ordered Hf0.5Zr0.5O2 (space group Pc), (La_Hf–C_O) defect complex, polar orthorhombic phase, Hf and Zr in alternate (001) planes, charge 0, spin 1/2, on the O site with 2 Hf and 2 Zr at a mean 2.19 Å, about C1 symmetry, nucleus: O with 2 Hf at 2.13 to 2.24 Å and 2 Zr at 2.17 to 2.41 Å, 2.55 Å from the atom with the most spin; HSE06 hybrid DFT (remark: this charge is never the stable one); a_iso(¹⁷O): -17.5 MHz; anisotropic part b of the ¹⁷O hyperfine interaction (A∥ = a_iso + 2b): -6.90 MHz; quadrupolar coupling constant χ of oxygen-17: -1.11 MHz; asymmetry parameter η: 0.59; Voronoi spin population of the atom: 0.043 electrons; integrated s spin density inside the atomic PAW sphere: 0.002 electrons
ferroelectric orthorhombic HfO2, (Y_Hf–Ta_Hf) defect complex, charge +1, spin 1/2, about C1 symmetry, nucleus: O with 3 Hf at 2.09 to 2.17 Å and 1 Y at 3.04 Å, 2.7 Å from the atom with the most spin; r2SCAN on HSE06 geometries (remark: the electron may be partly the host's own; in a test radical the isotropic part was over 25% off the all-electron value); a_iso(¹⁷O): -11.0 MHz; anisotropic part b of the ¹⁷O hyperfine interaction (A∥ = a_iso + 2b): -10.9 MHz
rutile GeO2 (space group P42/mnm), (Va_O–Al_Ge) defect complex, charge 0, spin 1/2, about C2v symmetry, nucleus: O with 3 Ge at 1.87 to 1.91 Å, 1.88 Å from the atom with the most spin, mean of 2 alike; PBEsol on HSE06 geometries (remark: this charge is never the stable one); a_iso(¹⁷O): -23.8 MHz; anisotropic part b of the ¹⁷O hyperfine interaction (A∥ = a_iso + 2b): -4.00 MHz; quadrupolar coupling constant χ of oxygen-17: 8.11 MHz; Voronoi spin population of the atom: 0.027 electrons
θ-Al2O3 (space group C2/m), (Si_Al–N_O) defect complex, charge +1, spin 1/2, on the Al site with 4 O at a mean 1.77 Å and the O site with 3 Al at a mean 1.79 Å, about C1 symmetry, nucleus: O with 3 Al at 1.77 to 1.88 Å, 2.58 Å from the atom with the most spin; PBEsol on HSE06 geometries; a_iso(¹⁷O): -17.9 MHz; anisotropic part b of the ¹⁷O hyperfine interaction (A∥ = a_iso + 2b): -15.9 MHz; quadrupolar coupling constant χ of oxygen-17: 2.08 MHz; Voronoi spin population of the atom: 0.096 electrons
β-Ga2O3, (Ti_Ga–Li_Ga) defect complex, charge +2, spin 3/2, on the Ga site with 4 O at a mean 1.84 Å and the Ga site with 6 O at a mean 2.00 Å, about Cs symmetry, nucleus: O with 1 Li at 1.93 Å and 2 Ga at 2.03 Å, with the most spin; r2SCAN on HSE06 geometries (remark: the ground state is unsure; in a test radical the isotropic part was over 25% off the all-electron value); a_iso(¹⁷O): -34.2 MHz; anisotropic part b of the ¹⁷O hyperfine interaction (A∥ = a_iso + 2b): -42.8 MHz
monoclinic ZrO2, (Ti_Zr–Ge_Zr) defect complex, charge +1, spin 1/2, about C1 symmetry, nucleus: O with 1 Ge at 1.88 Å, 2 Zr at 2.26 to 2.77 Å and 1 Ti at 2.44 Å, 2.3 Å from the atom with the most spin; PBEsol on HSE06 geometries (remark: a lower, rearranged state exists); a_iso(¹⁷O): -37.5 MHz; anisotropic part b of the ¹⁷O hyperfine interaction (A∥ = a_iso + 2b): -42.8 MHz; quadrupolar coupling constant χ of oxygen-17: 5.60 MHz; Voronoi spin population of the atom: 0.280 electrons
MgO (space group Fm-3m), Ga on Mg's site next to a vacancy of Mg, charge +2, spin 3/2, about C2v symmetry, nucleus: O with 6 Mg at 2.09 to 2.14 Å, 5.12 Å from the atom with the most spin, mean of 2 alike; PBEsol on HSE06 geometries; a_iso(¹⁷O): -0.51 MHz; anisotropic part b of the ¹⁷O hyperfine interaction (A∥ = a_iso + 2b): -2.27 MHz; quadrupolar coupling constant χ of oxygen-17: -0.88 MHz; Voronoi spin population of the atom: 0.048 electrons
bixbyite In2O3 (space group Ia-3), Mo on In's site next to a vacancy of In, charge +1, spin 1/2, on the In site with 6 O at a mean 2.18 Å and the In site with 6 O at a mean 2.19 Å, about C1 symmetry, nucleus: O with 4 In at 2.16 to 2.22 Å, 2.66 Å from the atom with the most spin; r2SCAN on HSE06 geometries (remark: this charge is never the stable one; in a test radical the isotropic part was over 25% off the all-electron value); a_iso(¹⁷O): -8.91 MHz; anisotropic part b of the ¹⁷O hyperfine interaction (A∥ = a_iso + 2b): -13.2 MHz
bixbyite Y2O3, Cu_Y, charge +2, spin 1, on the Y site with 6 O at a mean 2.28 Å, about C1 symmetry, nucleus: O with 1 Cu at 1.88 Å and 3 Y at 2.29 to 2.40 Å, 3.05 Å from the atom with the most spin; PBEsol on HSE06 geometries (remark: a lower, rearranged state exists); a_iso(¹⁷O): -0.62 MHz; anisotropic part b of the ¹⁷O hyperfine interaction (A∥ = a_iso + 2b): -2.67 MHz; quadrupolar coupling constant χ of oxygen-17: -6.66 MHz; Voronoi spin population of the atom: 0.031 electrons
hexagonal La2O3 (space group P-3m1), F on O's site next to a vacancy of La, charge -3, spin 1/2, on the O site with 4 La at a mean 2.39 Å, about Cs symmetry, nucleus: O with 4 La at 2.33 to 2.43 Å, 2.43 Å from the atom with the most spin, mean of 2 alike; r2SCAN on HSE06 geometries (remark: in a test radical the isotropic part was over 25% off the all-electron value); a_iso(¹⁷O): -3.95 MHz; anisotropic part b of the ¹⁷O hyperfine interaction (A∥ = a_iso + 2b): -3.75 MHz
antiferrodistortive TiSrO3, Ir_Ti, charge +1, spin 1, about C1 symmetry, nucleus: O with 1 Ti at 1.94 Å, 1 Ir at 1.98 Å and 2 Sr at 2.72 to 2.74 Å, 1.98 Å from the atom with the most spin; PBEsol on HSE06 geometries (remark: some of the distortion may be the host's own); a_iso(¹⁷O): -0.20 MHz; anisotropic part b of the ¹⁷O hyperfine interaction (A∥ = a_iso + 2b): -3.52 MHz; quadrupolar coupling constant χ of oxygen-17: -4.87 MHz; Voronoi spin population of the atom: 0.050 electrons
rutile TiO2 (space group P42/mnm), Ru_Ti, charge +2, spin 1, about C2 symmetry, nucleus: O with 2 Ti at 1.93 Å and 1 Ru at 2.07 Å, 2.07 Å from the atom with the most spin; HSE06 hybrid DFT; a_iso(¹⁷O): 0.36 MHz; anisotropic part b of the ¹⁷O hyperfine interaction (A∥ = a_iso + 2b): -1.41 MHz; quadrupolar coupling constant χ of oxygen-17: -3.82 MHz; asymmetry parameter η: 0.46; Voronoi spin population of the atom: 0.018 electrons; l = 1 component of the spin population in the atom's PAW sphere: 0.009 electrons
hafnon (HfSiO4), (Ti_Hf–F_O) defect complex, charge -1, spin 1, about Cs symmetry, nucleus: O with 1 Si at 1.60 Å, 1 Ti at 2.11 Å and 1 Hf at 2.13 Å, 2.11 Å from the atom with the most spin; PBEsol on HSE06 geometries; a_iso(¹⁷O): 6.43 MHz; anisotropic part b of the ¹⁷O hyperfine interaction (A∥ = a_iso + 2b): -0.03 MHz; quadrupolar coupling constant χ of oxygen-17: -2.30 MHz; Voronoi spin population of the atom: 0.042 electrons
quartz (SiO2) (space group P3221), (S_O–Mg_Si) defect complex, charge -1, spin 1/2, about C1 symmetry, nucleus: O with 2 Si at 1.61 to 1.62 Å, 3.17 Å from the atom with the most spin; DD-PBE0 on HSE06 geometries; a_iso(¹⁷O): -11.3 MHz; anisotropic part b of the ¹⁷O hyperfine interaction (A∥ = a_iso + 2b): -2.42 MHz; quadrupolar coupling constant χ of oxygen-17: -5.62 MHz; Voronoi spin population of the atom: 0.021 electrons
ZnO, (Ga_Zn–Cu_Zn) defect complex, charge +1, spin 1/2, about C1 symmetry, nucleus: O with 1 Cu at 1.92 Å and 3 Zn at 1.95 to 2.00 Å, 1.92 Å from the atom with the most spin; r2SCAN on HSE06 geometries (remark: in a test radical the isotropic part was over 25% off the all-electron value); a_iso(¹⁷O): -17.8 MHz; anisotropic part b of the ¹⁷O hyperfine interaction (A∥ = a_iso + 2b): -12.8 MHz
Si2N2O (space group Cmc21), (B_Si–Al_Si) defect complex, charge -1, spin 1/2, about C1 symmetry, nucleus: O with 2 Si at 1.62 to 1.63 Å, 2.72 Å from the atom with the most spin; HSE06 hybrid DFT; a_iso(¹⁷O): -1.90 MHz; anisotropic part b of the ¹⁷O hyperfine interaction (A∥ = a_iso + 2b): -3.56 MHz; quadrupolar coupling constant χ of oxygen-17: -5.52 MHz; asymmetry parameter η: 0.02; Voronoi spin population of the atom: 0.018 electrons; l = 1 component of the spin population in the atom's PAW sphere: 0.016 electrons
BN (space group F-43m), (O_N–C_N) defect complex, charge +1, spin 1/2, about C1 symmetry, nucleus: O with 4 B at 1.61 to 1.67 Å, part of the defect, 2.58 Å from the atom with the most spin; PBEsol on HSE06 geometries; a_iso(¹⁷O): 0.66 MHz; anisotropic part b of the ¹⁷O hyperfine interaction (A∥ = a_iso + 2b): -0.47 MHz; quadrupolar coupling constant χ of oxygen-17: 0.95 MHz; Voronoi spin population of the atom: 0.002 electrons